DFT results

1. HfO2/SiO2 on Si(001) (model 2), mean line of the regular Si atoms inside the Si in a stack: HSE06 ΔSCF (remark: one small model of the interface) Si 2p XPS peak position in binding energy (Si VBM at zero, calibrated to one measured peak) 99.16 eV